Simulation summary

Compound	Symmetry	Method	Result	experimental value
C11H9F3N4O2	P-1	r2SCAN+rVV10	effective mass of holes in a direction inclined at 30° to [110] 8.9 m_0; effective hole mass mh parallel to [1−10] 14 m_0	-
LiCeO2	P21/c	r2SCAN+U	effective hole mass mh parallel to [101] 19 m_0	-
EuSnSbO6	P312	r2SCAN meta-GGA	ab-plane hole mass 5.3 m_0; m*h,∥c 4.6 m_0	-
rutile-type F2Pd	-	r2SCAN meta-GGA	ab-plane hole mass 2.7 m_0; m*h,∥c 1.4 m_0	-
Cl2Hg2P	C2/m	r2SCAN+rVV10	mh* (11° from a) 0.71 m_0; hole effective mass along b 1.3 m_0; mh* (11° from c*) 3.2 m_0	-
F6FeSn	C2/m	r2SCAN+U	hole effective mass along b 26 m_0; hole effective mass perpendicular to the ab plane 27 m_0	-
Se2O3F2	P-1	r2SCAN+rVV10	effective mass of holes in a direction inclined at 20° to [110] 2.4 m_0; effective mass of holes in a direction inclined at 16° to [1−1−1] 7.6 m_0; effective mass of holes in a direction inclined at 16° to [101] 11 m_0	-
Ba4Ir3O12Pa	R-3m	r2SCAN meta-GGA	ab-plane hole mass 1.9 m_0; m*h,∥c 2.4 m_0	-
FeGaLa3S7	P63	r2SCAN meta-GGA	ab-plane hole mass 46 m_0; m*h,∥c 1.7 m_0	-
Br4EuFr2	I4/mmm	r2SCAN+rVV10	ab-plane hole mass 16 m_0	-
BiO10V5	P1	r2SCAN+U	effective mass of holes in a direction inclined at 12° to [111] 2.9 m_0; effective mass of holes in a direction inclined at 7° to [01−1] 4.0 m_0; effective mass of holes in a direction inclined at 6° to [1−1−1] 5.4 m_0	-
langasite-type La3O14SbSi2Zn3	-	r2SCAN meta-GGA	ab-plane hole mass 8.0 m_0; m*h,∥c 2.6 m_0	-
Ca4GeN4	P21/c	r2SCAN meta-GGA	hole effective mass along b 3.4 m_0; hole band mass in a direction inclined at 8° to [001] 3.6 m_0; hole effective mass mh* at 8° from the (100) normal 8.0 m_0	-
beta-AsLiO6U	-	r2SCAN meta-GGA	mh* (6° from a) 8.3 m_0; hole effective mass at 6° from the normal to the ac plane 12 m_0	-
Br6GeMnNa2	R3	r2SCAN+U+rVV10	ab-plane hole mass 2.4 m_0; m*h,∥c 2.0 m_0	-
ordered LiMg0.5Cd0.5Bi	P-4m2	r2SCAN+rVV10	ab-plane hole mass 0.30 m_0; m*h,∥c 0.34 m_0	-
BaO6PoTe	P312	r2SCAN meta-GGA	ab-plane hole mass 3.8 m_0; m*h,∥c 10 m_0	-
Mg3O6W	R-3	r2SCAN meta-GGA	ab-plane hole mass 7.7 m_0; m*h,∥c 6.1 m_0	-
BaMnO8Se2	R-3	r2SCAN+U	ab-plane hole mass 5.4 m_0; m*h,∥c 23 m_0	-
AuF4Pb	P-1	r2SCAN+rVV10	effective mass of holes in a direction inclined at 14° to [101] 1.1 m_0; hole effective mass at 8° from the normal to the ac plane 3.0 m_0; effective mass of holes in a direction inclined at 15° to [10−1] 5.5 m_0	-
Br3ClRb2Sn	Immm	r2SCAN+rVV10	hole effective mass along b 0.095 m_0; a-axis hole effective mass 0.15 m_0	-
4H-SeZn	-	r2SCAN meta-GGA	ab-plane hole mass 0.90 m_0; m*h,∥c 1.2 m_0	SeZn (F-43m): hole mass 0.6 m_e (density-of-states)
Br6MnTl3	P-1	r2SCAN+U+rVV10	effective mass of holes at 13° to the b-axis 0.90 m_0; hole effective mass mh* at 13° from the (100) normal 6.6 m_0	-
BaF6GaLi	P312	r2SCAN meta-GGA	ab-plane hole mass 5.8 m_0; m*h,∥c 5.4 m_0	-
ordered In1.75Ga0.25O3	C2/c	r2SCAN meta-GGA	mh* (6° from a) 4.3 m_0; hole effective mass along b 5.7 m_0; mh* (6° from c*) 7.3 m_0	-
O8SnTi3	P2	r2SCAN meta-GGA	mh* (2° from a) 2.0 m_0; hole effective mass along b 4.5 m_0; mh* (2° from c*) 5.7 m_0	-
AcLa3O14Zr4	R-3m	r2SCAN meta-GGA	ab-plane hole mass 2.0 m_0; m*h,∥c 1.7 m_0	-
Br8CsSbZn2	R-3	r2SCAN+rVV10	ab-plane hole mass 7.4 m_0; m*h,∥c 10 m_0	-
CsYBe2Cl8	R-3	r2SCAN+rVV10	ab-plane hole mass 5.7 m_0	-
Ce2YTiN5	Cmc21	r2SCAN meta-GGA	m*h,∥c 2.0 m_0; a-axis hole effective mass 2.2 m_0; hole effective mass along b 2.3 m_0	-
KScGeS4	P21/m	r2SCAN+rVV10	hole effective mass along b 0.43 m_0; effective hole mass mh parallel to [101] 15 m_0; effective mass of holes in a direction inclined at 19° to [10−1] 26 m_0	-
Lu2PbSe4	Pnma	r2SCAN+rVV10	m*h,∥c 0.55 m_0; a-axis hole effective mass 1.3 m_0; hole effective mass along b 1.5 m_0	-